Computed values

crystal & space group & system & method & remark & result \\
\hline
FeB-type TiSi & Pnma & electrons & HSE06 + SOC & - & absolute Seebeck coefficient S(T = 900 K) at doping level N = 1e+18 cm⁻³ -18 μV/K; absolute Seebeck coefficient S(T = 900 K) at doping level N = 1e+19 cm⁻³ -18 μV/K; absolute Seebeck coefficient S(T = 900 K) at doping level N = 1e+20 cm⁻³ -20 μV/K; absolute Seebeck coefficient S(T = 900 K) at doping level N = 1e+21 cm⁻³ -36 μV/K \\
double perovskite Cs$_2$NaSmCl$_6$ & - & holes & HSE06 hybrid DFT & - & absolute Seebeck coefficient S(T = 900 K) at doping level N = 1e+18 cm⁻³ 839 μV/K; absolute Seebeck coefficient S(T = 900 K) at doping level N = 1e+19 cm⁻³ 640 μV/K; absolute Seebeck coefficient S(T = 900 K) at doping level N = 1e+20 cm⁻³ 442 μV/K; absolute Seebeck coefficient S(T = 900 K) at doping level N = 1e+21 cm⁻³ 245 μV/K \\
Cs3HSe2O8 & C2/m & holes & HSE06 + SOC & The holes are so heavy that they may hop rather than move in bands, which the calculation assumes & absolute Seebeck coefficient S(T = 900 K) at doping level N = 1e+18 cm⁻³ 882 μV/K; absolute Seebeck coefficient S(T = 900 K) at doping level N = 1e+19 cm⁻³ 684 μV/K; absolute Seebeck coefficient S(T = 900 K) at doping level N = 1e+20 cm⁻³ 486 μV/K; absolute Seebeck coefficient S(T = 900 K) at doping level N = 1e+21 cm⁻³ 288 μV/K \\
BiCuOSe & P4/nmm & holes & r2SCAN + SOC & The undoped crystal's own electrons and holes change the coefficient by 10 μV/K or more up to 10¹⁸ per cm³ at 300 K, up to 10²⁰ at 600 K and up to 10²⁰ at 900 K, and the second set's often at heavier doping and lower temperature too. Those values, of which some even have their sign reversed, hang on the gap, and on giving electrons and holes the same relaxation time. r2SCAN usually makes a gap too narrow. HSE06 gives these bands a gap of 0.72 eV & absolute Seebeck coefficient S(T = 900 K) at doping level N = 1e+18 cm⁻³ -113 μV/K; absolute Seebeck coefficient S(T = 900 K) at doping level N = 1e+19 cm⁻³ -93 μV/K; absolute Seebeck coefficient S(T = 900 K) at doping level N = 1e+20 cm⁻³ 134 μV/K; absolute Seebeck coefficient S(T = 900 K) at doping level N = 1e+21 cm⁻³ 195 μV/K \\
BaBiAlS$_4$ & P2$_1$/m & electrons & HSE06 + SOC & - & absolute Seebeck coefficient S(T = 900 K) at doping level N = 1e+18 cm⁻³ -770 μV/K; absolute Seebeck coefficient S(T = 900 K) at doping level N = 1e+19 cm⁻³ -572 μV/K; absolute Seebeck coefficient S(T = 900 K) at doping level N = 1e+20 cm⁻³ -373 μV/K; absolute Seebeck coefficient S(T = 900 K) at doping level N = 1e+21 cm⁻³ -174 μV/K \\
AlSiTe3 & P-31m & holes & HSE06 + SOC & - & absolute Seebeck coefficient S(T = 900 K) at doping level N = 1e+18 cm⁻³ 706 μV/K; absolute Seebeck coefficient S(T = 900 K) at doping level N = 1e+19 cm⁻³ 510 μV/K; absolute Seebeck coefficient S(T = 900 K) at doping level N = 1e+20 cm⁻³ 321 μV/K; absolute Seebeck coefficient S(T = 900 K) at doping level N = 1e+21 cm⁻³ 161 μV/K \\
Y6WO12 & R-3 & holes & HSE06 + SOC & - & absolute Seebeck coefficient S(T = 900 K) at doping level N = 1e+18 cm⁻³ 849 μV/K; absolute Seebeck coefficient S(T = 900 K) at doping level N = 1e+19 cm⁻³ 651 μV/K; absolute Seebeck coefficient S(T = 900 K) at doping level N = 1e+20 cm⁻³ 452 μV/K; absolute Seebeck coefficient S(T = 900 K) at doping level N = 1e+21 cm⁻³ 252 μV/K \\
melilite-type Y$_2$Be$_2$GeO$_7$ & - & electrons & HSE06 + SOC & - & absolute Seebeck coefficient S(T = 900 K) at doping level N = 1e+18 cm⁻³ -552 μV/K; absolute Seebeck coefficient S(T = 900 K) at doping level N = 1e+19 cm⁻³ -355 μV/K; absolute Seebeck coefficient S(T = 900 K) at doping level N = 1e+20 cm⁻³ -170 μV/K \\
chalcopyrite CuGaSe$_2$ & I-42d & holes & HSE06 + SOC & - & absolute Seebeck coefficient S(T = 900 K) at doping level N = 1e+18 cm⁻³ 682 μV/K; absolute Seebeck coefficient S(T = 900 K) at doping level N = 1e+19 cm⁻³ 485 μV/K; absolute Seebeck coefficient S(T = 900 K) at doping level N = 1e+20 cm⁻³ 296 μV/K; absolute Seebeck coefficient S(T = 900 K) at doping level N = 1e+21 cm⁻³ 140 μV/K \\
MgCd$_4$S$_5$ & I-4 & holes & r2SCAN + SOC & - & absolute Seebeck coefficient S(T = 900 K) at doping level N = 1e+18 cm⁻³ 763 μV/K; absolute Seebeck coefficient S(T = 900 K) at doping level N = 1e+19 cm⁻³ 565 μV/K; absolute Seebeck coefficient S(T = 900 K) at doping level N = 1e+20 cm⁻³ 367 μV/K; absolute Seebeck coefficient S(T = 900 K) at doping level N = 1e+21 cm⁻³ 176 μV/K \\
YBiO$_3$ & C2/m & holes & HSE06 + SOC & - & absolute Seebeck coefficient S(T = 900 K) at doping level N = 1e+18 cm⁻³ 754 μV/K; absolute Seebeck coefficient S(T = 900 K) at doping level N = 1e+19 cm⁻³ 556 μV/K; absolute Seebeck coefficient S(T = 900 K) at doping level N = 1e+20 cm⁻³ 358 μV/K; absolute Seebeck coefficient S(T = 900 K) at doping level N = 1e+21 cm⁻³ 162 μV/K \\
RbYS$_2$ & R-3m & electrons & HSE06 + SOC & - & absolute Seebeck coefficient S(T = 900 K) at doping level N = 1e+18 cm⁻³ -676 μV/K; absolute Seebeck coefficient S(T = 900 K) at doping level N = 1e+19 cm⁻³ -478 μV/K; absolute Seebeck coefficient S(T = 900 K) at doping level N = 1e+20 cm⁻³ -283 μV/K; absolute Seebeck coefficient S(T = 900 K) at doping level N = 1e+21 cm⁻³ -114 μV/K \\